DFT results

1. one Nb atom replacing one Si atom 5.6 Å under the Si-terminated (021) face of ZrSi$_2$, axes c < a < b, Nb relaxes off the site: RPBE on rescaled rev-vdW-DF2 geometries (remark: the same calculation in rev-vdW-DF2 missed its lab check on pure metals) formation energy of substitutional Nb on the Si site (referenced to the elemental solids) 1.61 eV